DFT results

[r2SCAN meta-GGA] Ba8In8O19 [Cm]: mean atoms-in-molecules (AIM) basin volume for Ba = 24.0 Å³, mean atoms-in-molecules (AIM) basin volume for In = 15.2 Å³, mean atoms-in-molecules (AIM) basin volume for O = 15.5 Å³
[r²SCAN+rVV10] BaLa4S5 [C2/m]: mean atoms-in-molecules (AIM) basin volume for Ba = 25.8 Å³, mean atoms-in-molecules (AIM) basin volume for La = 22.9 Å³, mean atoms-in-molecules (AIM) basin volume for S = 29.2 Å³
[r2SCAN meta-GGA] Y2Mo3Ge4 [P21/c]: mean atoms-in-molecules (AIM) basin volume for Y = 14.7 Å³, mean atoms-in-molecules (AIM) basin volume for Mo = 17.4 Å³, mean atoms-in-molecules (AIM) basin volume for Ge = 19.5 Å³
[r2SCAN meta-GGA] Sr2YPd4Sn3 [P-4m2]: mean atoms-in-molecules (AIM) basin volume for Sr = 20.1 Å³, mean atoms-in-molecules (AIM) basin volume for Y = 17.3 Å³, mean atoms-in-molecules (AIM) basin volume for Pd = 26.1 Å³, mean atoms-in-molecules (AIM) basin volume for Sn = 26.1 Å³
[r2SCAN meta-GGA] Cs3CuF7 [P4/mbm]: mean atoms-in-molecules (AIM) basin volume for Cs = 33.7 Å³, mean atoms-in-molecules (AIM) basin volume for Cu = 6.4 Å³, mean atoms-in-molecules (AIM) basin volume for F = 15.1 Å³
[r²SCAN+rVV10] BaZnP [C2/m]: mean atoms-in-molecules (AIM) basin volume for Ba = 28.3 Å³, mean atoms-in-molecules (AIM) basin volume for Zn = 19.8 Å³, mean atoms-in-molecules (AIM) basin volume for P = 33.6 Å³
[r2SCAN meta-GGA] Ca10(PO4)6Te [P-3]: mean atoms-in-molecules (AIM) basin volume for Ca = 12.2 Å³, mean atoms-in-molecules (AIM) basin volume for P = 2.7 Å³, mean atoms-in-molecules (AIM) basin volume for O = 15.0 Å³, mean atoms-in-molecules (AIM) basin volume for Te = 44.4 Å³
[r2SCAN meta-GGA] V2CoIr5 [Pbam]: mean atoms-in-molecules (AIM) basin volume for V = 8.5 Å³, mean atoms-in-molecules (AIM) basin volume for Co = 10.2 Å³, mean atoms-in-molecules (AIM) basin volume for Ir = 16.0 Å³
[r²SCAN+rVV10] C12H23BrO3 [P-1]: mean atoms-in-molecules (AIM) basin volume for C = 7.7 Å³, mean atoms-in-molecules (AIM) basin volume for H = 6.3 Å³, mean atoms-in-molecules (AIM) basin volume for O = 14.9 Å³, mean atoms-in-molecules (AIM) basin volume for Br = 35.5 Å³
[r2SCAN meta-GGA] YPt2In5 [Immm]: mean atoms-in-molecules (AIM) basin volume for Y = 17.8 Å³, mean atoms-in-molecules (AIM) basin volume for Pt = 26.8 Å³, mean atoms-in-molecules (AIM) basin volume for In = 21.3 Å³
[r2SCAN meta-GGA] MgCu4Sn-type YMgNi4: mean atoms-in-molecules (AIM) basin volume for Y = 14.3 Å³, mean atoms-in-molecules (AIM) basin volume for Mg = 6.0 Å³, mean atoms-in-molecules (AIM) basin volume for Ni = 15.9 Å³
[r²SCAN+rVV10] Tl3AsSe4 [Pnma]: mean atoms-in-molecules (AIM) basin volume for Tl = 30.7 Å³, mean atoms-in-molecules (AIM) basin volume for As = 17.0 Å³, mean atoms-in-molecules (AIM) basin volume for Se = 32.0 Å³
[r²SCAN+rVV10] Li2Ba2BiP [P-6m2]: mean atoms-in-molecules (AIM) basin volume for Li = 4.3 Å³, mean atoms-in-molecules (AIM) basin volume for Ba = 30.0 Å³, mean atoms-in-molecules (AIM) basin volume for Bi = 58.3 Å³, mean atoms-in-molecules (AIM) basin volume for P = 47.8 Å³
[r²SCAN+rVV10] C12H12AgN3O5 [P-1]: mean atoms-in-molecules (AIM) basin volume for Ag = 19.3 Å³, mean atoms-in-molecules (AIM) basin volume for C = 8.9 Å³, mean atoms-in-molecules (AIM) basin volume for O = 14.2 Å³, mean atoms-in-molecules (AIM) basin volume for N = 10.6 Å³, mean atoms-in-molecules (AIM) basin volume for H = 6.0 Å³
[r²SCAN+rVV10] CsCoZrSe3 [P21/m]: mean atoms-in-molecules (AIM) basin volume for Cs = 36.1 Å³, mean atoms-in-molecules (AIM) basin volume for Co = 13.7 Å³, mean atoms-in-molecules (AIM) basin volume for Zr = 13.5 Å³, mean atoms-in-molecules (AIM) basin volume for Se = 32.3 Å³
[r²SCAN+rVV10] CH7N9 [P21/c]: mean atoms-in-molecules (AIM) basin volume for C = 4.1 Å³, mean atoms-in-molecules (AIM) basin volume for H = 3.1 Å³, mean atoms-in-molecules (AIM) basin volume for N = 13.9 Å³
[r2SCAN meta-GGA] HfTa5Mo4 [P4/mmm]: mean atoms-in-molecules (AIM) basin volume for Hf = 16.7 Å³, mean atoms-in-molecules (AIM) basin volume for Ta = 16.9 Å³, mean atoms-in-molecules (AIM) basin volume for Mo = 17.9 Å³
[r2SCAN meta-GGA] Y2Pd3Cu2 [C2/m]: mean atoms-in-molecules (AIM) basin volume for Y = 14.9 Å³, mean atoms-in-molecules (AIM) basin volume for Pd = 21.4 Å³, mean atoms-in-molecules (AIM) basin volume for Cu = 15.6 Å³
[r2SCAN meta-GGA] Ti2CoIr2PdAl2 [P-4m2]: mean atoms-in-molecules (AIM) basin volume for Ti = 8.9 Å³, mean atoms-in-molecules (AIM) basin volume for Co = 14.4 Å³, mean atoms-in-molecules (AIM) basin volume for Ir = 25.2 Å³, mean atoms-in-molecules (AIM) basin volume for Pd = 18.2 Å³, mean atoms-in-molecules (AIM) basin volume for Al = 5.8 Å³
[r2SCAN meta-GGA] Hf3VP4 [P3m1]: mean atoms-in-molecules (AIM) basin volume for Hf = 13.1 Å³, mean atoms-in-molecules (AIM) basin volume for V = 10.2 Å³, mean atoms-in-molecules (AIM) basin volume for P = 22.0 Å³
[r²SCAN+rVV10] AgSn2TeSe2 [Cmc21]: mean atoms-in-molecules (AIM) basin volume for Ag = 23.6 Å³, mean atoms-in-molecules (AIM) basin volume for Sn = 25.3 Å³, mean atoms-in-molecules (AIM) basin volume for Te = 34.8 Å³, mean atoms-in-molecules (AIM) basin volume for Se = 30.3 Å³
[r2SCAN meta-GGA] LaPt2In [Amm2]: mean atoms-in-molecules (AIM) basin volume for La = 19.8 Å³, mean atoms-in-molecules (AIM) basin volume for Pt = 24.4 Å³, mean atoms-in-molecules (AIM) basin volume for In = 19.9 Å³
[r²SCAN+rVV10] Na3AcNp2Te6 [C2/m]: mean atoms-in-molecules (AIM) basin volume for Na = 10.3 Å³, mean atoms-in-molecules (AIM) basin volume for Ac = 27.0 Å³, mean atoms-in-molecules (AIM) basin volume for Np = 24.1 Å³, mean atoms-in-molecules (AIM) basin volume for Te = 50.2 Å³
[r2SCAN meta-GGA] TaW3Mo8 [Cmmm]: mean atoms-in-molecules (AIM) basin volume for Ta = 14.9 Å³, mean atoms-in-molecules (AIM) basin volume for W = 16.5 Å³, mean atoms-in-molecules (AIM) basin volume for Mo = 15.8 Å³